DFT results

Crystal; Symmetry; Functional; Remark; Result
CaMg4Cu; Pmma; r²SCAN; -; "permittivity at 633 nm (ε1) -21; permittivity at 633 nm (ε2) 16"
CaPd2Zn; R-3m; r²SCAN; -; formation energy -0.6 eV per atom
RbYTe2; P63/mmc; r2SCAN+rVV10; -; "electron density of states mass 1.3 m_e; effective density of conduction states at 300 K 3.9e+19 per cm³; distance to the next conduction band 0.17 eV; hole mass 0.64 m_e; hole density of states mass 1.9 m_e; effective density of valence states at 300 K 6.7e+19 per cm³"
PdGaO2; R-3m; r²SCAN; metallic, and in good metals electrons carry most of the heat; "electronic thermal conductivity by Wiedemann Franz at 300 K 130 W/(m K); bulk over shear modulus 2.41; longitudinal sound speed 6.21 km/s; transverse sound speed 3.21 km/s; mean sound speed 3.59 km/s; Debye temperature 477 K; minimum lattice thermal conductivity 1.4 W/(m K)"
C12H16INO2S; P21; HSE; -; "calculated least direct gap 4.84 eV; calculated band gap with spin-orbit coupling 4.65 eV; calculated least direct gap with spin-orbit coupling 4.66 eV"
MoFeGaC; P-3m1; r²SCAN; -; "field gradient Vzz (Mo) 2.33 ×10²¹ V/m²; field gradient's asymmetry (Mo) 0.13; quadrupole coupling size (Mo) 1.24 MHz; highest NQR line (Mo) 0.371 MHz; field gradient Vzz (Fe) -3.42 ×10²¹ V/m²; field gradient's asymmetry (Fe) 0.01"
CsBe2TiF8; P-1; r2SCAN+U shifted to the HSE06 gap; -; "refractive index at long wavelengths 1.42; electronic permittivity 2.01; refractive index at 589 nm 1.43; birefringence at long wavelengths 0.009; birefringence at 589 nm 0.009; Abbe number 84"
HfAsH; P-6m2; r²SCAN; -; "nearest neighbours (Hf–H) 2.08 Å; nearest neighbours (Hf–As) 2.75 Å"